{"formula": "Al7BN8", "sg": "Cm", "case": "Li_B defect, ordered phase of the alloy, optimal growth conditions for incorporation, chemical potentials of -0.66 eV (Li) and -1.72 eV (B) relative to their elemental references", "xc": "r²SCAN with HSE06 band edges", "remark": "the host itself is unstable; the chemical potentials are unsure; not converged with the cell's size; an unsure finite-size correction; not checked against measurements", "formation energy with Fermi level at valence band top (charge +4) [eV]": 0.88, "formation energy with Fermi level at valence band top (charge +3) [eV]": 1.26}
{"formula": "amorphous In-Ga-Zn oxide (In:Ga:Zn = 1:3:2)", "case": "Zn atom (bonded to 4 O; 2.27 Å from the defect) at interstitial H (charge +1; as a hydroxyl; nearest metals Zn at 2.3 Å, Ga at 2.3 Å, Zn at 2.8 Å, Ga at 2.9 Å and Ga at 3.0 Å)", "xc": "DFT-r2SCAN", "remark": "not checked against measurements; a learned potential made the glass; includes a lasting rearrangement of the glass; without the cell's charged background, about 0.2 eV higher per unit of positive charge; with the core hole its sign may differ", "initial-state Zn 1s binding-energy shift (relative to its element's mean in the defect-free film) [eV]": 0.05, "initial-state Zn 1s binding-energy shift (relative to the same atom without the defect) [eV]": -0.14}
{"formula": "AlSc", "sg": "Pm-3m", "case": "O_i–V_Sc complex", "xc": "PBEsol + defect scattering theory", "remark": "not checked against measurements; may not be converged with the cell's size", "residual resistivity in the dilute limit [μΩ cm per at.%]": 23.4}
{"formula": "the reaction Ni(tmeda)Cl2* → Ni(CH3N(CH2)CH2CH2N(CH3)CH3)Cl2* + H* on Al/Ni-terminated NiAl(110) precovered with 11.0 H per nm²", "case": "1.64 nm² cell, tmeda: tetramethylethylenediamine", "xc": "optB88-vdW//rev-vdW-DF2", "remark": "the same calculation in rev-vdW-DF2 missed its lab check on clean surfaces' barriers", "activation barrier from the adsorbed reactant [eV]": 1.73, "energy of the transition state less that on the clean surface, both relative to the gas [eV]": -0.01}
{"formula": "ferroelectric orthorhombic hafnia", "case": "La_Hf–La_Hf complex, -1 charge state, S = 1/2, symmetry close to C1", "xc": "DD-PBE0 on HSE06 geometries", "remark": "this charge is never the stable one; the defect's images may have set the spin's place; the electron may be partly the host's own", "net spin on all the Hf atoms [electrons]": -0.04, "net spin on all the La atoms [electrons]": 0.01, "net spin on all the O atoms [electrons]": 1.03}
{"formula": "B(CH3)3 + HBr → BBr(CH3)2 + CH4 (gas-phase protonolysis)", "xc": "ωB97X-D3(BJ)", "reaction entropy at 298 K and 1 bar [J/(mol K)]": 1.0, "zero-point contribution to the reaction enthalpy [kJ/mol]": 8.9}
{"formula": "Ru(dmbd)(CO)3* → Ru(CO)3* + dmbd* on Ru(0001) with 7.5 CO nm⁻² preadsorbed", "case": "1.59 nm² cell, dmbd: 2,3-dimethylbutadiene", "xc": "harmonic transition-state theory on r²SCAN+rVV10//rev-vdW-DF2", "remark": "the same calculation in rev-vdW-DF2 missed its lab check on clean surfaces' barriers; DFT didn't follow the whole path; an earlier saddle may be higher; may be too fast, as any rise to the separated fragments isn't counted", "log10 of the forward rate constant in s⁻¹ (200 °C)": -9.4, "log10 of the forward rate constant in s⁻¹ (300 °C)": -5.6, "log10 of the forward rate constant in s⁻¹ (400 °C)": -3.0, "log10 of the reaction probability per collision from the gas (300 °C, if the layer doesn't block it)": 0.0}
{"formula": "indium zinc oxide (amorphous, 1 In per 1 Zn)", "case": "O atom (bonded to 2 In and 2 Zn; 3.67 Å from the defect) at interstitial H (charge -1; as H on metal; nearest metals Zn at 1.6 Å, Zn at 1.7 Å, In at 3.3 Å, Zn at 3.5 Å and In at 3.6 Å)", "xc": "LAK on r²SCAN geometries", "remark": "such values missed their lab check; a learned potential made the glass; usually not the lowest form at this charge", "quadrupole coupling C_Q of ¹⁷O [MHz]": -1.34}